First-principles data

| formula | case | method | remark | result |
|---|---|---|---|---|
| Si(001)-(2×1) slab with the remaining surface sites passivated by hydrogen | band of the Ge-Si stretch of SiH3 bonded to Ge (mixed with the motion of the slab's own bonds; one mode per cell) at the reacting site after the step SiH3Cl(g) → SiH3* + Cl* (at neighbouring atoms of two dimers in one row (bare Ge and bare Ge)), 2.4 nm² supercell | rev-vdW-DF2 | not checked against measurements; the product may have lower forms | per-cell infrared absorption intensity for light polarized normal to the surface 0.0 km/mol |
| (101) surface of α-cristobalite SiO2 with 4.9 Q³ silanols/nm² | band of the wag of CH2 bonded to two C (one mode per cell) at the reacting site after the step O-H* + Si(nPr)(OMe)3 → O-Si(nPr)(OMe)2* + MeOH, 1.6 nm² supercell | DFT (PBEsol) | not checked against measurements; the product may have lower forms; rough, from few k-points | total in-plane IR intensity per cell (both components added) 3.5 km/mol |